- half-Heusler HfRhAs (space group F-43m): PBEsol (remark: without LO-TO splitting) maximum zone-center phonon frequency (no LO-TO splitting) 215 cm-1